DFT (PBEsol) predicts that MgPt2Ga (space group I4/mmm, no. 139) has a density of states within about 0.2 eV of the Fermi energy of 0.208 states/eV per atom, a Fermi-surface average of vF of 10.95 10⁵ m/s, a Hill-averaged shear modulus GH of 61.28 GPa, a VRH Young's modulus of 164.3 GPa, a c11 of 219.9 GPa and a c12 of 169.5 GPa. DFT (PBEsol) gives W2CrFe (space group Fm-3m, no. 225) a bulk modulus B of 289 GPa. MACE-MPA-0 (machine-learned potential) predicts that GaPbIO6 (space group P312, no. 149) has a c44 of 35.91 GPa, a polycrystalline Poisson's ratio ν (Hill average) of 0.288, a longitudinal wave speed cL in a polycrystal of 4.650 km s⁻¹, a polycrystalline transverse sound velocity of 2.538 km s⁻¹ and a Debye temperature ΘD from the average sound velocity of 344.9 K. PET-MAD-S 1.6 (machine-learned potential) gives MgZnSe2 (space group P3m1, no. 156) a bulk modulus B of 53 GPa.